r2SCAN+rVV10 predicts that the (001) surface of V3O6(AsO4) (P-4m2) (ending in 5 O over V, from the bulk band edges) has an ionisation energy of 7.9 eV.
DFT (r2SCAN) predicts that orthorhombic rubidium fluoroborate (210) (#62) (terminated by F over F and RbBF$_2$, from the bulk band edges) has an ionisation energy of 9.5 eV.
hybrid DFT (HSE06) predicts that tetragonal F13 K1 Sb4 (110) (#82) (terminated by a half layer of K over F, from the bulk band edges) has an ionisation energy of 8.2 eV.
DFT (r2SCAN) predicts that orthorhombic O6 P2 Pd1 (010) (#53) (terminated by a half layer of Pd over 2 O, from the bulk band edges) has an ionisation energy of 7.3 eV.
DFT (r2SCAN) predicts that the (011) surface of La11Y5O24 (C2) (ending in 3 O over 3 O and O, from the bulk band edges) has an ionisation energy of 5.3 eV.
DFT (r2SCAN) predicts that tetragonal B1 Ba2 N3 Sr1 (110) (#123) (terminated by B1 Ba2 N3 Sr1 over B1 Ba2 N3 Sr1, from the bulk band edges) has an ionisation energy of 2.3 eV.
DFT (r2SCAN) gives the (010) surface of NaNd2OsO6 (P21/c) (ending in O over O, from the bulk band edges) (remark: 4f levels left out) an ionisation energy of 5.0 eV.
hybrid DFT (HSE06) predicts that cubic indium digermanate (110) (terminated by a half layer of O over a half layer of InGe, a half layer of O and InGeO$_3$, from the bulk band edges) has an ionisation energy of 7.9 eV.
DFT (r2SCAN) gives hexagonal Cu1 La3 S7 Sn1 (11$\bar{2}$0) (#173) (terminated by La over La and 2 S, from the bulk band edges) an ionisation energy of 4.2 eV.
r2SCAN+rVV10 predicts that the (010) surface of SnGeS3 (P21/c) (ending in S over Sn, from the bulk band edges) has an ionisation energy of 5.7 eV.
r2SCAN+U gives the (100) surface of Cu2Mn3O8 (C2/m) (ending in Cu over 2 O, from the bulk band edges) an ionisation energy of 6.3 eV.
r2SCAN+rVV10 gives tetragonal ordered Mg$_{0.2}$Hg$_{0.8}$Te (001) (#119) (terminated by a half layer of Hg over Te, Hg, Te and Mg, from the bulk band edges) an ionisation energy of 5.0 eV.
DFT (r2SCAN) predicts that trigonal Ag1 As2 La1 Zn1 (10$\bar{1}$2) (#156) (terminated by As over Zn, from the bulk band edges) has an ionisation energy of 4.2 eV.
hybrid DFT (HSE06) gives cubic As1 Ru1 Ta1 (100) (#216) (terminated by a half layer of Ru over TaAs, from the bulk band edges) an ionisation energy of 4.5 eV.
hybrid DFT (HSE06) predicts that monoclinic Ca2 Mn1 O6 Ta1 (010) (#11) (terminated by 2 O over MnTa, from the bulk band edges) has an ionisation energy of 6.1 eV.
r2SCAN+rVV10 predicts that rhombohedral Ho1 Rb1 Se2 (0001) (#166) (terminated by a half layer of Rb over Se, from the bulk band edges) (remark: The ionisation energy lies outside the usual range, so it may be wrong; 4f levels left out) has an ionisation energy of 1.7 eV.
DFT (r2SCAN) gives orthorhombic Cu1 Ga2 O10 Se3 (010) (#53) (terminated by a half layer of O over Se, Ga, 2 O, a half layer of O and O, from the bulk band edges) an ionisation energy of 5.9 eV.
DFT (r2SCAN) predicts that chalcopyrite Ga$_{0.5}$Al$_{0.5}$As (110) (terminated by GaAlAs$_2$ over GaAlAs$_2$, from the bulk band edges) has an ionisation energy of 5.4 eV.
DFT (r2SCAN) predicts that monoclinic B1 Ba1 La1 S4 (001) (#11) (terminated by Ba over S, from the bulk band edges) has an ionisation energy of 3.7 eV.
r2SCAN+rVV10 predicts that the (11-20) surface of Cd2TeSe (R3m) (ending in Cd2TeSe over Cd2TeSe, from the bulk band edges) has an ionisation energy of 5.5 eV.
DFT (r2SCAN) gives rhombohedral silver titanium phosphate (11$\bar{2}$0) (#167) (terminated by 4 O over P and 2 P, from the bulk band edges) an ionisation energy of 8.9 eV.
DFT (r2SCAN) gives triclinic Nb1 O7 Y3 (210) (#2) (terminated by 2 O over O, O, 2 O and O, from the bulk band edges) an ionisation energy of 6.5 eV.
hybrid DFT (HSE06) gives triclinic calcium pyrovanadate (100) (#2) (terminated by O over O and O, from the bulk band edges) an ionisation energy of 8.2 eV.
hybrid DFT (HSE06) gives monoclinic Al1 Se3 Y1 (20$\bar{1}$) (#6) (terminated by Se (out of AlSe$_2$) over Se and Y, from the bulk band edges) an ionisation energy of 5.6 eV.